BaScCuTe₃ (P2₁/m) / r2SCAN meta-GGA / ⟨d⟩ from the Ba site to its 10 NNs: 3.618 Å